Computed values

## NPdRuSr₂ (P4/mmm)
r²SCAN results
mean Bader charge (Sr): 1.36 e
mean Bader charge (Ru): -0.17 e
mean Bader charge (Pd): -1.16 e
mean Bader charge (N): -1.40 e

## Y2GaAl2 (C2/m)
r²SCAN results
mean Bader charge (Y): 1.47 e
mean Bader charge (Ga): -1.90 e
mean Bader charge (Al): -0.52 e

## AgCl₆K₄ (P4/mnc)
r²SCAN+rVV10 results
mean Bader charge (K): 0.85 e
mean Bader charge (Ag): 0.80 e
mean Bader charge (Cl): -0.70 e

## RbTl3Pa2Se6 (C2/m)
r²SCAN+rVV10 results
mean Bader charge (Rb): 0.78 e
mean Bader charge (Tl): 0.56 e
mean Bader charge (Pa): 2.07 e
mean Bader charge (Se): -1.10 e

## CaY₂Zn₃ (P4/mmm)
r²SCAN results
mean Bader charge (Ca): 1.30 e
mean Bader charge (Y): 1.48 e
mean Bader charge (Zn): -1.42 e

## NaEuCoH6 (F-43m)
r²SCAN results
mean Bader charge (Na): 0.85 e
mean Bader charge (Eu): 1.54 e
mean Bader charge (Co): 0.36 e
mean Bader charge (H): -0.46 e

## Sc10Ga3Ge3 (P-62m)
r²SCAN results
mean Bader charge (Sc): 1.35 e
mean Bader charge (Ga): -2.26 e
mean Bader charge (Ge): -2.22 e

## trigonal H₃Tm
r²SCAN results
mean Bader charge (Tm): 1.91 e
mean Bader charge (H): -0.64 e

## Ta₃V₂W₃ (Immm)
r²SCAN results
mean Bader charge (Ta): 0.54 e
mean Bader charge (V): 0.51 e
mean Bader charge (W): -0.88 e

## Ga₄IrRh₃Y₂ (P-4m2)
r²SCAN results
mean Bader charge (Y): 1.83 e
mean Bader charge (Rh): -1.13 e
mean Bader charge (Ir): -1.31 e
mean Bader charge (Ga): 0.26 e

## PuI2Cl6 (C2/c)
r²SCAN+rVV10 results
mean Bader charge (Pu): 2.23 e
mean Bader charge (I): 0.40 e
mean Bader charge (Cl): -0.50 e

## CoNb₂Pt₉ (P4/mmm)
r²SCAN results
mean Bader charge (Nb): 1.73 e
mean Bader charge (Co): 0.70 e
mean Bader charge (Pt): -0.46 e

## AgBiS₃Sn (P2₁/m)
r²SCAN+rVV10 results
mean Bader charge (Ag): 0.32 e
mean Bader charge (Bi): 1.32 e
mean Bader charge (Sn): 1.08 e
mean Bader charge (S): -0.90 e

## C₁₄Cl₉Pr₁₄ (Pc)
r²SCAN results
mean Bader charge (Pr): 1.72 e
mean Bader charge (C): -1.18 e
mean Bader charge (Cl): -0.84 e

## AsLa₄P₂Te (P2/m)
r²SCAN+rVV10 results
mean Bader charge (La): 1.65 e
mean Bader charge (As): -1.71 e
mean Bader charge (P): -1.79 e
mean Bader charge (Te): -1.31 e

## AlNO₂Zn₂ (Cmc2₁)
r²SCAN results
mean Bader charge (Zn): 1.22 e
mean Bader charge (Al): 2.52 e
mean Bader charge (O): -1.46 e
mean Bader charge (N): -2.05 e

## Mg₃Mo₂O₁₁Se (P-1)
r²SCAN results
mean Bader charge (Mg): 1.77 e
mean Bader charge (Mo): 2.82 e
mean Bader charge (Se): 2.07 e
mean Bader charge (O): -1.18 e

## Pt₄Si₄Sr (I422)
r²SCAN results
mean Bader charge (Sr): 1.49 e
mean Bader charge (Pt): -1.56 e
mean Bader charge (Si): 1.19 e

## B₆Ba₃F₂O₁₁ (P2₁)
r²SCAN results
mean Bader charge (Ba): 1.69 e
mean Bader charge (B): 2.43 e
mean Bader charge (O): -1.63 e
mean Bader charge (F): -0.85 e

## CuPt₉Y₂ (P4/mmm)
r²SCAN results
mean Bader charge (Y): 1.80 e
mean Bader charge (Pt): -0.45 e
mean Bader charge (Cu): 0.48 e

## Ni₄Sc₅Zn (P4/mmm)
r²SCAN results
mean Bader charge (Sc): 1.48 e
mean Bader charge (Ni): -1.54 e
mean Bader charge (Zn): -1.24 e

## CoNa₅O₂S (P4/mmm)
r²SCAN results
mean Bader charge (Na): 0.84 e
mean Bader charge (Co): 0.28 e
mean Bader charge (O): -1.41 e
mean Bader charge (S): -1.67 e

## Bi₂SnSr₂ (P4/mbm)
r²SCAN+rVV10 results
mean Bader charge (Sr): 1.37 e
mean Bader charge (Sn): -0.54 e
mean Bader charge (Bi): -1.10 e

## Ni4RhPt (P4/mmm)
r²SCAN results
mean Bader charge (Ni): 0.15 e
mean Bader charge (Rh): -0.19 e
mean Bader charge (Pt): -0.40 e